Relaxed structures from a DFT study of Zr on Al's site next to Zr on Al's site in Al2O3 (R-3c)

They can include metastable forms, forms that only their symmetry keeps from distorting, and reference structures, such as a clean host or a free molecule. Many lattices were held, and may come from another functional. Learned potentials proposed many of the starting structures, and made any amorphous part.

A supercell with the defect (74 Al, 114 O and 2 Zr atoms, charge -1, net moment 1 μB), relaxed in HSE06:
190
Lattice="4.7596 10.9917 -4.3321 7.1393 -9.6178 -4.3321 -11.8989 -1.374 -4.3321" pbc="T T T"
Al 0.008 -0.022 -11.128
Al 0.028 -2.787 -10.636
Al -2.362 1.365 -10.583
Al 2.389 1.377 -10.603
O -0.671 -1.3 -9.892
O -3.117 -5.391 -9.754
O -0.912 -4.162 -9.807
O -3.096 -2.882 -9.802
O 1.667 -2.869 -9.764
O 4.042 -1.265 -9.751
O -3.307 -0.015 -9.772
O 1.504 -0.017 -9.777
O -0.671 1.277 -9.816
O 1.667 2.859 -9.755
O -0.914 4.136 -9.787
O 6.205 0.007 -9.727
O 4.024 1.263 -9.743
O -3.102 2.837 -9.721
O -3.119 5.366 -9.74
Al -2.296 -1.421 -9.025
Al -4.764 -5.498 -8.903
Al -0.006 -5.492 -8.907
Al 2.412 -1.399 -8.911
Al 7.139 -1.375 -8.908
Al -4.794 2.736 -8.898
Al 4.748 2.748 -8.893
Al 0.023 2.769 -8.931
Al -2.399 6.857 -8.907
Al -2.38 -4.155 -8.452
Al -4.805 -0.048 -8.46
Al 0.115 0.002 -8.521
Al -4.759 -8.243 -8.421
Al 2.386 -4.126 -8.421
Al 4.765 0.002 -8.417
Al 9.522 -0.006 -8.435
Al -2.366 4.125 -8.425
Al 2.399 4.134 -8.422
Al -4.748 8.244 -8.436
O -1.493 -0.224 -7.895
O -1.553 -2.738 -7.722
O -3.943 -1.471 -7.71
O -1.304 2.874 -7.656
O -3.826 -9.625 -7.601
O -6.412 -8.357 -7.581
O -1.662 -8.353 -7.578
O -4.029 -6.765 -7.585
O 0.713 -6.749 -7.565
O -6.223 -5.501 -7.596
O -1.461 -5.511 -7.587
O -4.035 -4.253 -7.589
O 0.743 -4.251 -7.588
O 5.497 -4.226 -7.575
O -6.437 -2.647 -7.582
O 3.132 -2.64 -7.593
O 7.865 -2.638 -7.591
O 0.975 -1.39 -7.615
O 5.683 -1.378 -7.585
O 10.448 -1.393 -7.623
O -6.447 -0.126 -7.589
O 3.126 -0.113 -7.579
O 7.868 -0.113 -7.59
O -4.264 1.477 -7.615
O 0.764 1.48 -7.595
O 5.483 1.488 -7.587
O 10.247 1.484 -7.601
O 8.064 2.75 -7.574
O -6.276 2.787 -7.563
O 3.311 2.75 -7.582
O -4.025 3.994 -7.569
O 0.797 4.042 -7.566
O 5.48 4.021 -7.57
O -6.394 5.606 -7.602
O -1.652 5.617 -7.579
O 3.119 5.626 -7.588
O -3.836 6.864 -7.588
O -6.388 8.122 -7.632
O -1.667 8.132 -7.573
O -4.024 9.729 -7.586
O 3.292 -5.455 -7.522
O 0.914 6.856 -7.542
Al 0.039 -2.766 -6.775
Al 9.522 -2.75 -6.763
Al 7.135 1.378 -6.75
Al -7.13 -6.873 -6.735
Al -2.388 -6.869 -6.735
Al 2.352 -6.83 -6.693
Al -4.798 -2.782 -6.732
Al 4.766 -2.748 -6.737
Zr -2.399 1.258 -6.732
Al -7.145 1.377 -6.736
Al 2.393 1.371 -6.735
Al -4.745 5.488 -6.74
Al 0.002 5.491 -6.733
Al 4.758 5.504 -6.739
Al -2.389 9.615 -6.725
Al -4.762 -5.491 -6.264
Al -0.015 -5.489 -6.256
Al -7.153 -1.371 -6.262
Al 2.386 -1.377 -6.26
Al 7.136 -1.375 -6.267
Zr -2.36 -1.258 -6.265
Al -9.526 2.748 -6.26
Al 0.038 2.782 -6.264
Al 4.754 2.754 -6.261
Al -2.372 6.869 -6.261
Al 2.371 6.873 -6.261
Al 7.141 6.861 -6.258
Al 2.372 -9.596 -6.201
Al 4.757 -5.494 -6.233
Al -4.799 2.765 -6.222
O 6.375 0.109 -5.455
O 4.031 -9.728 -5.395
O 1.629 -8.122 -5.365
O 6.411 -8.131 -5.407
O -0.923 -6.864 -5.409
O 3.831 -6.851 -5.373
O -3.108 -5.617 -5.418
O 1.635 -5.605 -5.395
O 6.414 -5.606 -5.405
O -5.556 -4.042 -5.431
O -0.735 -3.994 -5.428
O 4.047 -4.009 -5.4
O -8.07 -2.751 -5.415
O 1.516 -2.787 -5.434
O 6.222 -2.744 -5.418
O -10.243 -1.488 -5.41
O -5.524 -1.48 -5.402
O -0.495 -1.477 -5.383
O 4.032 -1.492 -5.42
O -7.886 0.113 -5.417
O 1.688 0.126 -5.408
O -10.443 1.378 -5.412
O -5.734 1.39 -5.382
O 3.844 1.381 -5.415
O -7.892 2.641 -5.404
O 1.678 2.647 -5.415
O 6.392 2.633 -5.447
O 4.025 4.242 -5.421
O -5.502 4.25 -5.409
O -0.725 4.253 -5.408
O -3.298 5.51 -5.41
O 1.463 5.502 -5.401
O 6.212 5.494 -5.415
O -0.731 6.764 -5.412
O 4.031 6.763 -5.431
O 6.419 8.345 -5.427
O 1.652 8.357 -5.415
O 3.835 9.616 -5.423
O -3.455 -2.874 -5.34
O -0.817 1.471 -5.286
O -3.206 2.738 -5.274
O -3.267 0.224 -5.102
Al 4.757 -8.238 -4.561
Al -2.394 -4.125 -4.572
Al 2.395 -4.131 -4.569
Al -9.525 -0.003 -4.58
Al 4.743 -0.01 -4.577
Al 2.383 4.128 -4.572
Al 4.767 8.249 -4.598
Al -4.875 -0.002 -4.476
Al 0.046 0.048 -4.537
Al -2.379 4.155 -4.544
Al 2.372 -6.875 -4.067
Al -4.783 -2.769 -4.065
Al 4.757 -2.754 -4.092
Al 0.034 -2.736 -4.099
Al -7.171 1.399 -4.086
Al 2.396 1.384 -4.088
Al 0.005 5.497 -4.093
Al 4.744 5.505 -4.096
Al -2.463 1.421 -3.972
O 0.927 -4.12 -3.25
O -1.657 -2.837 -3.277
O 3.093 5.383 -3.265
O 3.108 -5.389 -3.234
O 3.114 -2.868 -3.244
O -4.088 -1.277 -3.181
O 0.748 -1.259 -3.218
O -6.263 0.017 -3.22
O -1.453 0.014 -3.225
O 3.295 -0.006 -3.25
O 0.764 1.265 -3.21
O -1.663 2.882 -3.195
O 3.108 2.866 -3.245
O 0.918 4.118 -3.247
O -4.088 1.3 -3.105
Al -2.398 -1.365 -2.413
Al 2.385 -1.381 -2.404
Al 0.003 2.748 -2.397
Al 0.004 -0.004 -1.914
